Computed values

r²SCAN molecular dynamics run on Si(111), with one Cl on each top Si atom, then modified (Cl replaced by F: 5.2 per nm²), recoil ejection of SiF from the surface, kick along the outward normal to the group SiF as a whole, which has 3 Si-Si bonds to the surface and whose Si lies 2.06 Å below the highest atom, 1.15 nm² cell at 0 K, one trajectory after a recoil of 7.684 eV finished: magnetic moment within the SiF's atomic spheres (at 9.41 fs) = 0.00 μB, magnetic moment within the SiF's atomic spheres (at 19.96 fs) = 0.00 μB, magnetic moment within the SiF's atomic spheres (at 33.5 fs) = 0.20 μB, magnetic moment within the SiF's atomic spheres (at 49.78 fs) = 0.08 μB, magnetic moment within the SiF's atomic spheres (at 67.86 fs) = 0.09 μB, magnetic moment within the SiF's atomic spheres (at 90.69 fs) = 0.13 μB